Relaxed structures from a DFT study of these cases:
- interstitial H in TiSi2 (Fddd)
- interstitial H next to a vacancy of Ti in TiSi2 (Fddd)
- off-center H on Si's site in TiSi2 (Fddd)

They can include metastable forms and reference structures, such as a clean host or a free molecule. Learned potentials proposed many of the starting structures, and made any amorphous part.

A periodic cell (HSi128Ti64), relaxed in r2SCAN:
193
Lattice="9.5576 8.2293 8.5228 -9.5576 -8.2293 8.5228 9.5576 -8.2293 -8.5228" pbc="T T T"
Si 8.364 -8.96 -6.392
Ti 8.36 -6.178 -6.399
Si 4.778 -11.008 -4.26
Si 7.166 -9.564 -4.261
Ti 4.777 -8.231 -4.26
Si 7.166 -6.894 -4.263
Si 4.768 -5.457 -4.252
Si 9.559 -5.446 -4.267
Ti 11.953 -4.114 -4.253
Si 3.586 -13.063 -2.131
Ti 3.582 -10.288 -2.129
Si 5.973 -8.95 -2.131
Si 3.584 -7.509 -2.13
Si 8.363 -7.508 -2.131
Ti 5.975 -6.171 -2.131
Ti 10.752 -6.173 -2.132
Si 3.582 -4.832 -2.128
Si 8.363 -4.835 -2.131
Si 13.145 -4.839 -2.127
Si 5.975 -3.394 -2.133
Si 10.763 -3.4 -2.116
Ti 3.584 -2.057 -2.131
Ti 8.363 -2.056 -2.127
Ti 13.142 -2.06 -2.129
Si 0.016 -15.145 -0.005
Si 2.396 -13.682 -0.006
Ti 0 -12.335 0.022
Si 2.393 -11.004 0.003
Si 4.78 -9.565 0
Ti 2.39 -8.226 0
Ti 7.169 -8.229 -0.001
Si 0.002 -6.886 -0.001
Si 4.779 -6.892 -0.002
Si 9.558 -6.894 0
Si 2.39 -5.451 0
Si 7.169 -5.451 -0.001
Si 11.946 -5.452 0.001
Ti 0 -4.114 -0.001
Ti 4.78 -4.114 -0.001
Ti 9.557 -4.116 0.003
Si 2.39 -2.778 0
Si 7.168 -2.779 0.001
Si 11.95 -2.777 0.006
Si 0.002 -1.34 -0.001
Si 4.778 -1.337 0
Si 9.557 -1.337 0.002
Si 14.336 -1.34 0.001
Ti 2.389 -0.001 0
Ti 7.168 0 0
Ti 11.946 -0.002 0
Ti 16.727 -0.003 0
Si 1.228 -13.073 2.139
Si 3.588 -11.621 2.134
Ti 1.19 -10.286 2.132
Ti 5.974 -10.286 2.13
Si 8.364 -8.95 2.129
Si -1.195 -8.901 2.125
Si 3.585 -8.95 2.13
Si 1.197 -7.505 2.131
Si 5.973 -7.509 2.128
Ti -1.195 -6.166 2.131
Ti 3.584 -6.172 2.128
Ti 8.364 -6.172 2.13
Si 1.195 -4.832 2.13
Si 5.974 -4.835 2.13
Si 10.752 -4.837 2.133
Si -1.195 -3.394 2.131
Si 3.584 -3.395 2.129
Si 8.361 -3.394 2.131
Si 13.142 -3.397 2.134
Ti 1.195 -2.058 2.131
Ti 5.973 -2.057 2.13
Ti 10.751 -2.058 2.132
Ti 15.53 -2.06 2.132
Si 3.585 -0.722 2.13
Si 8.362 -0.72 2.131
Si 13.139 -0.725 2.132
Si 1.201 0.716 2.136
Si 5.974 0.721 2.13
Si 10.751 0.721 2.131
Si 15.523 0.712 2.13
Ti 3.585 2.057 2.13
Ti 8.363 2.057 2.13
Ti 13.141 2.055 2.131
Si -1.18 -11.458 2.185
Ti -2.387 -12.34 4.261
Si -4.779 -11.008 4.26
Si 0.03 -11.015 4.294
Si 4.782 -11.007 4.263
Si -2.39 -9.558 4.267
Si 2.393 -9.563 4.263
Si 7.17 -9.567 4.26
Ti -4.777 -8.229 4.262
Ti 0.001 -8.226 4.265
Ti 4.779 -8.229 4.26
Si -2.391 -6.889 4.261
Si 2.387 -6.89 4.259
Si 7.17 -6.897 4.256
Si -4.779 -5.452 4.262
Si 0 -5.45 4.262
Si 4.775 -5.449 4.254
Si 9.555 -5.45 4.265
Ti -2.39 -4.113 4.262
Ti 2.389 -4.113 4.261
Ti 7.169 -4.117 4.264
Ti 11.945 -4.117 4.263
Si 0 -2.777 4.262
Si 4.777 -2.776 4.259
Si 9.556 -2.781 4.26
Si 2.389 -1.337 4.262
Si 7.168 -1.337 4.26
Si 11.947 -1.338 4.262
Ti 0 -0.001 4.262
Ti 4.778 0 4.26
Ti 9.557 -0.001 4.261
Si 2.392 1.338 4.263
Si 7.168 1.337 4.26
Si 11.945 1.335 4.261
Si 4.78 2.778 4.261
Si 9.558 2.778 4.261
Ti 7.169 4.114 4.261
Ti 11.947 4.114 4.261
Si 1.194 -8.952 6.394
Si 5.973 -8.956 6.39
Si -3.586 -8.95 6.394
Si -5.974 -7.508 6.391
Si -1.196 -7.507 6.393
Si 3.576 -7.512 6.385
Si 8.362 -7.511 6.387
Ti -3.585 -6.171 6.392
Ti 1.193 -6.173 6.392
Ti 5.961 -6.182 6.374
Ti 10.75 -6.172 6.391
Si -1.196 -4.835 6.392
Si 3.581 -4.836 6.392
Si 8.352 -4.842 6.41
Si -3.584 -3.394 6.393
Si 1.194 -3.394 6.392
Si 5.965 -3.398 6.382
Si 10.75 -3.389 6.391
Ti -1.195 -2.057 6.391
Ti 3.584 -2.057 6.391
Ti 8.365 -2.055 6.388
Si 1.196 -0.721 6.392
Si 5.972 -0.718 6.389
Si 10.755 -0.719 6.39
Si 3.584 0.72 6.392
Si 8.365 0.723 6.389
Ti 5.975 2.056 6.392
Ti 10.754 2.059 6.391
Si 8.364 3.395 6.392
Si 5.974 4.833 6.393
Si 10.752 4.836 6.391
Ti 8.363 6.17 6.391
Si -4.778 -6.893 8.522
Si 0 -6.893 8.522
Si 4.758 -6.912 8.515
Si -2.389 -5.451 8.523
Si 2.388 -5.451 8.523
Si 7.082 -5.531 8.501
Ti -4.778 -4.113 8.523
Ti 0.001 -4.115 8.523
Ti 4.784 -4.116 8.523
Si -2.389 -2.778 8.523
Si 2.391 -2.779 8.521
Si 7.141 -2.73 8.491
Si 0 -1.337 8.522
Si 4.775 -1.33 8.522
Si 9.56 -1.321 8.516
Ti 2.39 -0.001 8.523
Ti 7.166 0.011 8.517
Si 4.777 1.339 8.522
Si 7.167 2.78 8.522
Ti 4.779 4.115 8.525
Si 7.168 5.452 8.523
H 8.195 -4.646 9.63
Si -3.583 -4.835 10.653
Si 1.194 -4.836 10.653
Si 5.936 -4.846 10.676
Si -1.194 -3.394 10.653
Si 3.581 -3.394 10.652
Ti 1.195 -2.057 10.652
Ti 5.982 -2.064 10.65
Si 3.586 -0.721 10.654
Si 1.195 0.721 10.653
Si 5.97 0.722 10.652
Ti 3.584 2.057 10.654
Si 5.973 3.395 10.654
Si 0.001 -2.779 12.783
Si 2.39 -1.337 12.783
Ti 0.001 -0.001 12.783
Si 2.39 1.336 12.785
Si 1.196 -0.722 14.912

A periodic cell (HSi128Ti64), relaxed in r2SCAN:
193
Lattice="9.5576 8.2293 8.5228 -9.5576 -8.2293 8.5228 9.5576 -8.2293 -8.5228" pbc="T T T"
Si 8.364 -8.962 -6.389
Si 4.779 -11.008 -4.263
Si 7.167 -9.565 -4.261
Ti 4.78 -8.229 -4.263
Si 7.167 -6.896 -4.271
Si 4.774 -5.457 -4.256
Si 9.554 -5.451 -4.271
Ti 7.169 -4.112 -4.261
Ti 11.949 -4.113 -4.259
Si 3.583 -13.065 -2.131
Ti 3.587 -10.285 -2.133
Si 5.975 -8.95 -2.133
Si 3.585 -7.509 -2.132
Si 8.364 -7.508 -2.135
Ti 5.976 -6.171 -2.134
Ti 10.751 -6.171 -2.133
Si 3.584 -4.835 -2.129
Si 8.364 -4.836 -2.133
Si 13.142 -4.836 -2.13
Si 5.974 -3.394 -2.13
Si 10.753 -3.394 -2.13
Ti 3.584 -2.058 -2.13
Ti 8.362 -2.058 -2.131
Ti 13.141 -2.058 -2.131
Si 0.074 -15.344 -0.031
Si 2.39 -13.686 -0.001
Ti 0.012 -12.311 -0.001
Si 2.401 -10.999 0.001
Si 4.782 -9.565 -0.001
Si -0.001 -9.549 0
Ti 2.391 -8.229 0
Ti 7.17 -8.229 -0.002
Si 0 -6.892 0
Si 4.78 -6.893 -0.003
Si 9.558 -6.893 -0.002
Si 2.391 -5.457 0
Si 7.168 -5.451 -0.002
Si 11.946 -5.451 0
Ti 0.001 -4.125 0
Ti 4.781 -4.117 0
Ti 9.557 -4.115 -0.001
Si 2.396 -2.789 0.003
Si 7.17 -2.779 0
Si 11.946 -2.779 0
Si 0.001 -1.409 0.001
Si 4.784 -1.34 0
Si 9.557 -1.336 0
Si 14.335 -1.339 0
Ti 2.404 -0.017 0.003
Ti 7.169 -0.001 0.001
Ti 11.945 -0.001 -0.001
Ti 16.727 -0.003 -0.001
Ti -1.185 -14.409 2.094
Si 1.213 -13.052 2.138
Si -1.196 -11.6 2.138
Si 3.589 -11.62 2.133
Ti 1.195 -10.284 2.129
Ti 5.975 -10.286 2.13
Si -1.196 -8.945 2.133
Si 3.586 -8.95 2.13
Si 8.363 -8.949 2.13
Si 1.195 -7.509 2.13
Si 5.973 -7.509 2.127
Ti -1.195 -6.172 2.131
Ti 3.585 -6.173 2.13
Ti 8.363 -6.171 2.129
Si 1.196 -4.837 2.132
Si 5.975 -4.837 2.131
Si 10.751 -4.835 2.131
Si -1.196 -3.401 2.131
Si 3.587 -3.398 2.132
Si 8.363 -3.393 2.131
Si 13.141 -3.394 2.131
Ti 1.2 -2.061 2.136
Ti 5.976 -2.059 2.132
Ti 10.752 -2.057 2.131
Ti 15.532 -2.059 2.13
Si 3.591 -0.726 2.136
Si 8.363 -0.721 2.131
Si 13.14 -0.723 2.131
Si 1.218 0.73 2.145
Si 5.977 0.72 2.132
Si 10.752 0.722 2.13
Si 15.525 0.713 2.128
Ti 3.59 2.058 2.132
Ti 8.364 2.058 2.131
Ti 13.141 2.06 2.131
Si -4.779 -11.006 4.264
Si 0.004 -11.006 4.265
Si 4.78 -11.005 4.262
Si -2.39 -9.564 4.264
Si 2.39 -9.564 4.261
Si 7.169 -9.563 4.26
Ti -4.778 -8.229 4.262
Ti 0 -8.228 4.262
Ti 4.78 -8.227 4.261
Si -2.39 -6.891 4.262
Si 2.387 -6.89 4.259
Si 7.165 -6.892 4.253
Si -4.779 -5.451 4.262
Si -0.001 -5.451 4.262
Si 4.777 -5.448 4.259
Si 9.553 -5.45 4.262
Ti -2.39 -4.115 4.262
Ti 2.388 -4.113 4.261
Ti 7.167 -4.114 4.263
Ti 11.946 -4.116 4.261
Si -0.001 -2.779 4.262
Si 4.778 -2.775 4.261
Si 9.557 -2.777 4.262
Si 2.39 -1.334 4.265
Si 7.169 -1.336 4.263
Si 11.948 -1.336 4.26
Ti 0.001 -0.002 4.26
Ti 4.78 0.002 4.264
Ti 9.558 0 4.262
Si 2.398 1.342 4.268
Si 7.17 1.337 4.262
Si 11.946 1.336 4.26
Si 4.782 2.78 4.263
Si 9.559 2.777 4.261
Ti 7.17 4.116 4.261
Ti 11.948 4.113 4.262
Si 1.193 -8.951 6.392
Si 5.972 -8.956 6.391
Si -3.584 -8.949 6.393
Si -5.972 -7.506 6.393
Si -1.196 -7.509 6.392
Si 3.577 -7.51 6.387
Si 8.354 -7.491 6.384
Ti -3.584 -6.171 6.393
Ti 1.193 -6.173 6.392
Ti 5.969 -6.179 6.385
Ti 10.751 -6.175 6.389
Si -1.195 -4.835 6.392
Si 3.58 -4.837 6.391
Si 8.356 -4.83 6.397
Si -3.584 -3.393 6.393
Si 1.193 -3.394 6.392
Si 5.966 -3.389 6.391
Si 10.758 -3.389 6.388
Ti -1.195 -2.057 6.391
Ti 3.583 -2.057 6.393
Ti 8.364 -2.055 6.394
Si 1.194 -0.72 6.393
Si 5.973 -0.719 6.392
Si 10.755 -0.721 6.391
Si 3.585 0.719 6.395
Si 8.363 0.72 6.392
Ti 5.973 2.056 6.393
Ti 10.753 2.056 6.391
Si 8.362 3.392 6.391
Si 5.972 4.833 6.391
Si 10.754 4.828 6.393
Ti 8.362 6.168 6.387
Si -4.774 -6.896 8.525
Si -0.001 -6.893 8.523
Si 4.757 -6.905 8.516
Si -2.389 -5.451 8.523
Si 2.384 -5.45 8.524
Si 7.02 -5.432 8.531
Ti -4.779 -4.116 8.523
Ti -0.002 -4.114 8.523
Ti 4.761 -4.101 8.526
Si -2.389 -2.778 8.522
Si 2.384 -2.776 8.523
Si 7.161 -2.773 8.522
Si -0.002 -1.336 8.522
Si 4.774 -1.33 8.524
Ti 2.388 0.001 8.524
Ti 7.167 0.001 8.523
Si 4.778 1.339 8.524
Si 7.167 2.774 8.523
Ti 4.778 4.115 8.523
Si 7.164 5.445 8.521
H 8.789 -5.673 8.924
Si -3.582 -4.835 10.654
Si 1.194 -4.834 10.654
Si 5.954 -4.809 10.669
Si -1.195 -3.393 10.654
Si 3.576 -3.384 10.657
Ti 1.193 -2.055 10.654
Ti 5.97 -2.05 10.656
Si 3.582 -0.716 10.654
Si 1.193 0.722 10.654
Si 5.973 0.723 10.655
Ti 3.583 2.059 10.655
Si 5.972 3.394 10.654
Si 0.002 -2.78 12.784
Si 2.392 -1.337 12.782
Ti -0.001 0 12.785
Si 2.388 1.337 12.786
Si 1.199 -0.73 14.908

A periodic cell (HSi128Ti63), relaxed in r2SCAN:
192
Lattice="9.5576 8.2293 8.5228 -9.5576 -8.2293 8.5228 9.5576 -8.2293 -8.5228" pbc="T T T"
Si 8.362 -8.95 -6.394
Si 4.775 -11.005 -4.259
Si 7.167 -9.566 -4.262
Si 7.17 -6.896 -4.267
Si 4.79 -5.446 -4.269
Si 9.534 -5.5 -4.232
Si 10.731 -3.371 -2.153
Si 3.581 -13.05 -2.133
Ti 3.575 -10.287 -2.12
Si 5.973 -8.945 -2.134
Si 3.591 -7.512 -2.147
Si 8.366 -7.505 -2.132
Ti 5.98 -6.17 -2.134
Ti 10.758 -6.164 -2.133
Si 3.588 -4.827 -2.136
Si 8.367 -4.817 -2.131
Si 13.135 -4.83 -2.127
Si 5.981 -3.387 -2.138
Si 2.401 -13.641 -0.009
Ti 4.763 -12.319 0.003
Si 4.776 -9.564 -0.006
Ti 2.396 -8.194 -0.025
Ti 7.171 -8.221 -0.005
Si 0.001 -6.908 0.008
Si 4.78 -6.882 -0.004
Si 9.561 -6.89 -0.003
Si 2.391 -5.44 -0.002
Si 7.171 -5.447 -0.003
Si 11.948 -5.45 0.004
Ti -0.001 -4.11 0
Ti 4.78 -4.113 -0.005
Ti 9.56 -4.113 0.001
Si 2.39 -2.777 -0.002
Si 7.168 -2.777 -0.001
Si 11.944 -2.781 -0.006
Si 4.778 -1.336 0.001
Si 9.556 -1.332 0.002
Si 14.335 -1.337 -0.004
Ti 2.39 -0.009 -0.002
Ti 7.164 0.003 0.008
Ti 11.949 0.002 0.006
Ti 16.726 -0.005 -0.006
Si 2.311 -10.933 0.078
Si 0.098 -9.65 0.091
Ti -1.179 -14.39 2.133
Si 1.197 -13.234 2.102
Si -1.23 -11.609 2.085
Ti 5.962 -10.284 2.133
Si 3.575 -8.944 2.106
Si 8.358 -8.946 2.128
Si 1.19 -7.505 2.124
Si 5.96 -7.516 2.125
Ti -1.193 -6.167 2.129
Ti 3.581 -6.17 2.128
Ti 8.36 -6.173 2.127
Si 1.194 -4.861 2.13
Si 5.973 -4.84 2.126
Si 10.751 -4.834 2.13
Si -1.194 -3.397 2.133
Si 3.583 -3.399 2.127
Si 8.364 -3.392 2.131
Si 13.142 -3.391 2.127
Ti 1.195 -2.065 2.131
Ti 5.976 -2.057 2.133
Ti 10.753 -2.057 2.131
Ti 15.529 -2.056 2.13
Si 3.586 -0.725 2.132
Si 8.362 -0.722 2.134
Si 13.142 -0.722 2.132
Si 1.194 0.68 2.135
Si 5.971 0.727 2.137
Si 10.754 0.719 2.132
Si 15.534 0.728 2.124
Ti 3.574 2.055 2.129
Ti 8.362 2.058 2.135
Si 3.642 -11.625 2.152
Si -1.176 -8.948 2.158
H 1.207 -11.734 2.95
Ti 2.366 -12.365 4.237
Ti -2.354 -12.312 4.246
Si 0.042 -10.877 4.201
Si 2.317 -9.596 4.211
Ti 4.753 -8.254 4.246
Si 4.782 -10.997 4.275
Si -2.395 -9.551 4.274
Si 7.17 -9.57 4.257
Ti -4.783 -8.218 4.268
Ti -0.002 -8.193 4.288
Ti 9.552 -8.231 4.259
Si -2.389 -6.881 4.264
Si 2.386 -6.909 4.251
Si 7.159 -6.896 4.253
Si 4.775 -5.453 4.255
Si 9.556 -5.452 4.258
Si -4.78 -5.446 4.261
Si -0.001 -5.442 4.261
Ti -2.391 -4.113 4.264
Ti 2.389 -4.109 4.26
Ti 7.164 -4.118 4.256
Ti 11.947 -4.113 4.255
Si -0.001 -2.777 4.264
Si 4.778 -2.78 4.26
Si 9.557 -2.78 4.266
Si 2.39 -1.344 4.263
Si 7.17 -1.338 4.27
Si 11.947 -1.331 4.266
Ti -0.002 -0.018 4.268
Ti 4.779 -0.005 4.266
Ti 9.558 0.002 4.259
Ti 14.342 0.004 4.254
Si 2.389 1.315 4.267
Si 7.171 1.329 4.268
Si 11.95 1.34 4.258
Si 4.775 2.766 4.261
Si 9.563 2.776 4.267
Ti 7.171 4.106 4.267
Ti -5.973 -10.283 6.391
Ti -1.193 -10.282 6.393
Ti 3.571 -10.283 6.383
Si 1.205 -8.964 6.399
Si 5.965 -8.954 6.387
Si -3.587 -8.942 6.399
Si -5.98 -7.498 6.396
Si -1.202 -7.507 6.411
Si 3.574 -7.518 6.385
Si 8.357 -7.515 6.387
Ti -3.591 -6.166 6.395
Ti 1.19 -6.185 6.383
Ti 5.966 -6.174 6.388
Ti 10.748 -6.156 6.4
Si -1.197 -4.826 6.395
Si 3.578 -4.843 6.387
Si 8.356 -4.831 6.377
Si -3.588 -3.384 6.393
Si 1.195 -3.398 6.394
Si 5.971 -3.401 6.386
Si 10.769 -3.376 6.397
Ti -1.194 -2.054 6.394
Ti 3.586 -2.06 6.393
Ti 8.375 -2.057 6.407
Si 1.196 -0.722 6.397
Si 5.981 -0.724 6.398
Si 10.736 -0.737 6.398
Si 3.588 0.715 6.399
Si 8.372 0.707 6.404
Ti 10.757 2.042 6.402
Ti 5.974 2.059 6.393
Si 8.368 3.385 6.395
Si 5.973 4.829 6.395
Si 10.751 4.832 6.39
Ti 8.361 6.169 6.391
Si -4.78 -6.894 8.527
Si 0 -6.89 8.528
Si 4.775 -6.898 8.518
Si 9.557 -6.912 8.518
Si 2.385 -5.453 8.518
Si 7.166 -5.461 8.52
Si -2.393 -5.448 8.528
Ti 9.55 -4.156 8.496
Ti -0.005 -4.112 8.526
Ti 4.775 -4.124 8.516
Si -2.386 -2.774 8.529
Si 2.39 -2.779 8.525
Si 7.16 -2.775 8.506
Si -0.001 -1.336 8.526
Si 4.775 -1.34 8.528
Ti 2.394 -0.001 8.527
Ti 7.194 -0.029 8.54
Si 4.787 1.334 8.529
Si 7.17 2.776 8.526
Ti 4.78 4.113 8.523
Si 7.167 5.448 8.523
Si 9.556 6.886 8.522
Si 5.986 -4.823 10.649
Si 3.59 -3.397 10.649
Ti 3.587 -6.171 10.651
Si -3.592 -4.831 10.654
Si 1.196 -4.834 10.654
Si -1.197 -3.398 10.658
Ti 1.196 -2.056 10.654
Ti 5.99 -2.053 10.652
Si 3.589 -0.715 10.657
Si 1.195 0.72 10.654
Si 5.987 0.714 10.658
Ti 3.585 2.057 10.655
Si 5.974 3.391 10.654
Ti 2.397 -4.111 12.781
Si -0.001 -2.778 12.782
Si 4.778 -2.772 12.778
Si 2.391 -1.334 12.783
Si 2.384 1.341 12.788
Si 1.194 -0.719 14.914

A periodic cell (HSi128Ti63), relaxed in r2SCAN:
192
Lattice="9.5576 8.2293 8.5228 -9.5576 -8.2293 8.5228 9.5576 -8.2293 -8.5228" pbc="T T T"
Si 8.364 -8.951 -6.395
Ti 8.364 -6.191 -6.396
Si 4.777 -11.003 -4.254
Si 7.168 -9.564 -4.261
Ti 4.782 -8.226 -4.265
Si 7.17 -6.891 -4.266
Si 9.559 -5.459 -4.276
Si 4.789 -5.447 -4.267
Ti 11.948 -4.149 -4.236
Si 3.574 -13.05 -2.119
Ti 3.573 -10.287 -2.118
Si 5.971 -8.947 -2.132
Si 3.588 -7.514 -2.144
Si 8.367 -7.502 -2.135
Ti 5.981 -6.171 -2.133
Ti 10.757 -6.159 -2.139
Si 3.588 -4.827 -2.135
Si 8.375 -4.826 -2.139
Si 13.151 -4.834 -2.113
Si 5.981 -3.388 -2.137
Si 10.759 -3.378 -2.105
Ti 13.142 -2.06 -2.127
Si 0.002 -15.132 -0.003
Si 2.387 -13.658 0.01
Ti 4.758 -12.317 0.014
Si 4.769 -9.565 -0.004
Ti 2.39 -8.194 -0.022
Ti 7.17 -8.22 -0.005
Si 0.002 -6.919 0.005
Si 4.777 -6.883 -0.002
Si 9.562 -6.892 -0.005
Si 11.947 -5.453 0.005
Si 2.391 -5.438 -0.003
Si 7.171 -5.444 -0.004
Ti 0.001 -4.106 -0.001
Ti 4.78 -4.111 -0.005
Ti 9.556 -4.118 0.009
Si 2.39 -2.773 -0.002
Si 7.173 -2.777 -0.007
Si 11.953 -2.776 0.009
Si 0.001 -1.339 -0.001
Si 4.775 -1.337 0.005
Si 9.559 -1.333 -0.007
Si 14.338 -1.335 0.001
Ti 2.39 -0.005 0.002
Ti 11.948 0 0.002
Si 2.303 -10.925 0.084
Si 0.069 -9.638 0.067
Si 1.194 -13.073 2.128
Si -1.219 -11.698 2.079
Si 3.568 -11.633 2.15
Ti 5.954 -10.287 2.132
Si 3.568 -8.936 2.11
Si 8.357 -8.946 2.127
Si 5.96 -7.518 2.126
Si 1.22 -7.437 2.127
Ti -1.19 -6.167 2.131
Ti 3.582 -6.164 2.133
Ti 8.361 -6.173 2.127
Si 1.196 -4.847 2.13
Si 5.972 -4.841 2.126
Si 10.752 -4.833 2.133
Si -1.192 -3.397 2.134
Si 3.583 -3.395 2.128
Si 8.363 -3.392 2.132
Si 13.143 -3.392 2.135
Ti 1.195 -2.056 2.13
Ti 5.976 -2.058 2.129
Ti 10.751 -2.056 2.132
Ti 15.53 -2.058 2.134
Si 3.582 -0.718 2.134
Si 8.363 -0.722 2.127
Si 13.14 -0.722 2.133
Si 1.196 0.74 2.13
Si 5.974 0.725 2.133
Si 10.754 0.72 2.129
Si 15.53 0.723 2.127
Ti 3.582 2.052 2.13
Ti 8.362 2.058 2.132
Si -1.301 -8.852 2.157
H -0.02 -9.627 3.037
Ti -2.351 -12.3 4.242
Si 0.101 -11.029 4.242
Si 2.352 -9.659 4.205
Ti 4.758 -8.259 4.247
Si 4.774 -11.013 4.27
Si -2.438 -9.551 4.295
Si 7.171 -9.572 4.256
Ti -4.785 -8.217 4.269
Ti -0.012 -8.232 4.256
Ti 9.552 -8.232 4.259
Si -2.4 -6.876 4.261
Si 2.394 -6.92 4.26
Si 7.16 -6.897 4.254
Si 4.775 -5.453 4.258
Si 9.556 -5.455 4.258
Si -4.785 -5.441 4.269
Si 0.001 -5.444 4.264
Ti -2.39 -4.11 4.267
Ti 2.391 -4.11 4.262
Ti 7.164 -4.118 4.256
Ti 11.947 -4.115 4.259
Si 0.001 -2.776 4.262
Si 4.778 -2.78 4.258
Si 9.559 -2.783 4.264
Si 2.389 -1.342 4.263
Si 7.17 -1.338 4.262
Si 11.946 -1.333 4.266
Ti 0 -0.009 4.26
Ti 4.78 -0.002 4.264
Ti 9.557 0 4.255
Si 2.391 1.327 4.261
Si 7.171 1.331 4.262
Si 11.949 1.338 4.258
Si 4.78 2.769 4.263
Si 9.564 2.775 4.265
Ti 7.173 4.105 4.266
Ti -5.972 -10.283 6.391
Ti -1.182 -10.288 6.378
Si 1.215 -8.972 6.375
Si 5.969 -8.957 6.388
Si -3.597 -8.937 6.406
Si -5.982 -7.496 6.397
Si -1.197 -7.512 6.394
Si 3.58 -7.525 6.385
Si 8.36 -7.515 6.387
Ti -3.591 -6.167 6.398
Ti 1.196 -6.184 6.386
Ti 5.968 -6.175 6.389
Ti 10.748 -6.155 6.402
Si -1.197 -4.838 6.396
Si 3.578 -4.846 6.39
Si 8.358 -4.832 6.377
Si -3.592 -3.389 6.398
Si 1.195 -3.399 6.394
Si 5.971 -3.401 6.387
Si 10.769 -3.373 6.399
Ti -1.196 -2.058 6.393
Ti 3.584 -2.062 6.392
Ti 8.37 -2.057 6.396
Si 1.195 -0.719 6.393
Si 5.979 -0.73 6.391
Si 10.733 -0.74 6.398
Si 3.585 0.71 6.393
Si 8.372 0.711 6.395
Ti 10.757 2.043 6.401
Ti 5.98 2.054 6.394
Si 8.37 3.385 6.395
Si 5.976 4.831 6.396
Si 10.754 4.833 6.39
Ti 8.364 6.169 6.392
Ti -2.391 -8.225 8.524
Ti 7.169 -8.23 8.519
Si -4.782 -6.889 8.528
Si 0 -6.891 8.522
Si 4.776 -6.898 8.519
Si 2.387 -5.454 8.519
Si 7.166 -5.463 8.521
Si -2.397 -5.446 8.53
Ti -0.005 -4.113 8.525
Ti 4.776 -4.125 8.517
Ti 9.551 -4.145 8.498
Si -2.388 -2.774 8.53
Si 2.39 -2.78 8.524
Si 7.167 -2.776 8.506
Si -0.002 -1.335 8.525
Si 4.774 -1.343 8.528
Ti 2.394 -0.004 8.525
Ti 7.184 -0.023 8.525
Si 4.777 1.336 8.522
Si 7.17 2.783 8.526
Ti 4.783 4.115 8.53
Si 7.17 5.45 8.525
Si 5.983 -4.834 10.65
Si 3.591 -3.398 10.649
Si 5.956 0.738 10.648
Ti 3.587 -6.17 10.652
Si -3.598 -4.826 10.658
Si 1.195 -4.834 10.653
Si -1.199 -3.398 10.657
Ti 1.196 -2.058 10.653
Ti 5.996 -2.058 10.654
Si 3.588 -0.717 10.658
Si 1.194 0.719 10.653
Ti 3.584 2.059 10.657
Si 5.973 3.393 10.66
Ti 2.395 -4.112 12.78
Si 0 -2.78 12.782
Si 4.774 -2.774 12.778
Si 2.389 -1.334 12.784
Si 2.383 1.34 12.789
Si 1.195 -0.716 14.914
